First-principles data

compound & symmetry & system & method & remark & result \\
\hline
CdLi₂MgN₂ & R3m, #160 & - & BEEF-vdW & - & incompressibility 89 GPa \\
TiSi & P4/mmm & - & r2SCAN & - & ρλ perpendicular to the c-axis 9.788 10⁻¹⁶ Ω m²; bulk resistivity × MFP, c direction 9.574 10⁻¹⁶ Ω m² \\
Cl₆Fr₂GaNa & Fm3̄m, #225 & - & r2SCAN & - & CBM effective mass 0.48 m0 \\
Nb4Pt & Fmmm & - & PET-MAD-S 1.6 (machine-learned potential) & - & volume per atom 17.5 Å³/atom \\
In₂Rb & Imma, #74 & - & r²SCAN+D3(BJ)-ATM & - & formation enthalpy -0.24 eV per atom \\
GaMn₆Sn₄Zn & P6/mmm, #191 & - & r2SCAN & doubtful & lowest ω_opt(Γ) (< 0 if imaginary) 65.14 cm⁻¹ \\
FePdPt₂ & P4/mmm, #123 & uniaxial [110] strain of +0.75% & N12 & doubtful & mean Fermi velocity ⟨v_F⟩ 2.672 10⁵ m/s; spin polarisation near the Fermi level -50.49 % \\
Ga₃InP₂Sb₂ & R3m, #160 & shear strain of +4.5% between the [112̄0] and [11̄00] directions & SOGGA & - & strain energy per atom 5.326 meV per atom; shearing stress 1.384 GPa \\
MgZn4STe4 & I-4 & - & r2SCAN & - & lowest ω_opt(Γ) (< 0 if imaginary) 64.77 cm⁻¹; mean clamped-ion dielectric constant 6.864; polarization-averaged long-wavelength refractive index 2.620; signed birefringence (n_ε − n_ω) -0.009 \\
Cs2KLa3TeSe5 & Cm & - & r2SCAN & - & formation enthalpy -2.03 eV per atom \\
AlNTi₂ & P6₃/mmc, #194 & biaxial ε_∥ = +0.5%, (0001) plane & CHGNet 0.3.0 (machine-learned potential) & - & volume per atom 13.3 Å³/atom \\
ordered Ta₀.₅Nb₀.₅Mo₅ & C2/m, #12 & - & MS-B86bl & - & density of electronic states g(E) within roughly 0.4 eV on either side of the Fermi level 0.524 states/eV per atom \\
ScTiP & P4/nmm & - & r2SCAN & - & volume per atom 16.6 Å³/atom \\
Cd₂Hg₂MgS₆Zn & Cm, #8 & (001) in-plane biaxial strain of -3%, no out-of-plane cell relaxation & SCAN & - & calculated smallest valence-to-conduction band gap at the same k-point 1.245 eV \\
Ga3B4P7 & R3m & - & HSE06 & - & calculated smallest valence-to-conduction band gap at the same k-point 1.787 eV \\
Ge4RuP4 & P1 & +1.5% biaxial strain in the (001) plane & DD-r²SCANH & - & calculated VBM–CBM gap 1.60 eV \\
InPt₅ & P6̄2m, #189 & biaxial ε_∥ = -0.8%, (0001) plane & PBEsol & - & lowest ω_opt(Γ) (< 0 if imaginary) 57.85 cm⁻¹ \\
InAu2AsTe4 & P1 & - & GW (G₀W₀@PBE) & - & calculated VBM–CBM gap 0.57 eV \\
Co₂La₂PbSi & P4mm, #99 & - & r²SCAN+rVV10 & - & volume per atom 22.7 Å³/atom \\
PbGeTe4 & I422 & - & r2SCAN & - & formation enthalpy -0.02 eV per atom \\
PbS₂Sn & R3̄m, #166 & - & vdW-DF-C09 & - & volume per atom 25.4 Å³/atom \\
Pt₂S₆SeSn₂Te & Cm, #8 & - & LDA & - & CBM effective mass 0.58 m0 \\
BeMgP₄Si₂ & I4̄, #82 & - & r2SCAN & - & CBM effective mass 0.38 m0 \\
Be₄O₇Se & F4̄3m, #216 & - & PBEsol & without LO-TO splitting & top zone-centre optical mode 1047 cm⁻¹ \\